Calculated properties

Q: What does DFT-r2SCAN give for the (102) surface of SrZr2N3 (Pnma)?
A: The E_surf is 0.8 J/m².

Task: estimate the DFT-PBEsol result for B1 CNb.
Answer: ΔEf -0.6 eV per atom
In the lab, it shows a formation enthalpy of -138 kJ/mol (298 K).